Simulation summary

Crystal  Space group  Case  Theory  Mean isomer shift δ with respect to InSb [mm/s]
La2ZrRh4Sb3  P-4m2, no. 115  121Sb Mössbauer parameters  r²SCAN  2.36